Computed values

Calculations on a cubic CeO₂(110)/orthorhombic Sc₂S₃(001) junction with r2SCAN+rVV10 yield a work of separation W_sep of 1.08 J/m², a shortest nearest-neighbour distance across the interface of 2.00 Å and an interface dipole of -1.96 eV.